{"compound": "periclase (magnesium oxide)", "system": "Na on the Mg site adjacent to Na on the Mg site, charge -1, spin 1/2, about C2v symmetry, nucleus: Mg with 6 O at 2.07 to 2.19 Å, 2.19 Å from the atom with the most spin, mean of 2 alike", "method": "HSE06", "remark": "HSE06, which gave the structure, may spread the hole too far; the isotropic part lacks core polarization", "principal ²⁵Mg hyperfine value (smallest in size) [MHz]": 1.35, "principal ²⁵Mg hyperfine value (middle in size) [MHz]": 2.01, "principal ²⁵Mg hyperfine value (largest in size) [MHz]": 2.03}